Calculated properties

| compound | space group | functional | remark | result |
|---|---|---|---|---|
| LaYH2I4 | P-6m2 | HSE06 | - | calculated least direct gap 3.69 eV; calculated band gap with spin-orbit coupling 3.47 eV; calculated least direct gap with spin-orbit coupling 3.55 eV |
| C8H8Cl2CoN4S2 | C2/c | HSE06 | - | calculated least direct gap 3.23 eV |
| molysite (ferric chloride) | - | HSE06 | - | calculated least direct gap 2.95 eV |
| CsYGeSe3 | P21/m | r²SCAN+rVV10 | - | calculated least direct gap 1.26 eV |
| RbAgPuS3 | P21/m | HSE06 | - | calculated least direct gap 1.04 eV |
| K3OsN3 | Cmcm | HSE06 | - | calculated least direct gap 3.61 eV; calculated band gap with spin-orbit coupling 3.49 eV; calculated least direct gap with spin-orbit coupling 3.60 eV |
| Fe7(AsO4)6 | P-1 | HSE06 | - | calculated least direct gap 1.58 eV |
| K5CrCl8 | Cmmm | r²SCAN+U+rVV10 | - | calculated least direct gap 3.14 eV |
| Ag3(O2)F2 | C2/m | HSE06 | - | calculated least direct gap 0.81 eV |
| Li3Dy2ErSe6 | C2/m | HSE06 | 4f levels left out | calculated least direct gap 2.97 eV |
| NaLiPdO2 | Imm2 | HSE06 | - | calculated least direct gap 3.82 eV; calculated band gap with spin-orbit coupling 3.14 eV |
| LuNiF6 | C2/m | HSE06 | - | calculated least direct gap 3.00 eV |
| NaCaGeBr5 | C2/c | HSE06 | - | calculated least direct gap 4.12 eV; calculated band gap with spin-orbit coupling 4.00 eV |
| Mg3Mn4O7 | Immm | HSE06 | - | calculated least direct gap 3.39 eV |
| CsBe2NpCl8 | R-3 | HSE06 | - | calculated least direct gap 3.89 eV |
| FrCuPaS3 | Cmcm | HSE06 | - | calculated least direct gap 2.26 eV |
| ordered PtSe0.25S0.75 | P-4m2 | HSE06 | - | calculated least direct gap 1.56 eV; calculated band gap with spin-orbit coupling 1.47 eV; calculated least direct gap with spin-orbit coupling 1.47 eV |
| KNaWS4 | P21/m | HSE06 | - | calculated least direct gap 2.60 eV; calculated band gap with spin-orbit coupling 2.56 eV; calculated least direct gap with spin-orbit coupling 2.60 eV |
| Pb5MnSb2O11 | Cmcm | HSE06 | - | calculated least direct gap 2.34 eV; calculated band gap with spin-orbit coupling 2.19 eV |
| Rb3InSb2 | Ibam | HSE06 | - | calculated least direct gap 1.25 eV; calculated band gap with spin-orbit coupling 1.11 eV; calculated least direct gap with spin-orbit coupling 1.11 eV |
| CsErNb6Br18 | P-31c | r²SCAN+rVV10 | 4f levels left out | calculated least direct gap 1.05 eV |
| ErPuI6 | R-3 | HSE06 | 4f levels left out | calculated least direct gap 2.56 eV |
| scandium iodide | R-3 | HSE06 | - | calculated least direct gap 3.29 eV; calculated band gap with spin-orbit coupling 2.65 eV; calculated least direct gap with spin-orbit coupling 3.00 eV |
| VFeBeAl | F-43m | HSE06 | - | calculated least direct gap 1.00 eV; calculated band gap with spin-orbit coupling 0.72 eV |
| YRhO3 | Cmcm | HSE06 | - | calculated least direct gap 3.10 eV; calculated band gap with spin-orbit coupling 3.04 eV |
| NaCr2MoF8 | C2/m | r²SCAN+U | - | calculated least direct gap 2.17 eV |
| Y3ScO6 | R-3 | HSE06 | - | calculated least direct gap 6.22 eV; calculated band gap with spin-orbit coupling 6.20 eV |
| Sr3As4 | Fdd2 | GW (G₀W₀@r²SCAN) | - | calculated least direct gap 1.61 eV; quasiparticle weight at valence top 0.74; quasiparticle weight at conduction bottom 0.76; calculated band gap with spin-orbit coupling 1.31 eV; calculated least direct gap with spin-orbit coupling 1.58 eV |
| CsCdAsCl6 | P312 | HSE06 | - | calculated least direct gap 4.56 eV; calculated band gap with spin-orbit coupling 4.39 eV; calculated least direct gap with spin-orbit coupling 4.46 eV |
| ZnCrTiS4 | Imma | HSE06 | - | calculated least direct gap 1.72 eV |
| NaAl(AsO4)F | C2/c | HSE06 | - | calculated least direct gap 6.01 eV; calculated band gap with spin-orbit coupling 6.01 eV |
| Ga2TeSe4 | I4/m | HSE06 | - | calculated least direct gap 2.49 eV; calculated band gap with spin-orbit coupling 2.21 eV; calculated least direct gap with spin-orbit coupling 2.44 eV |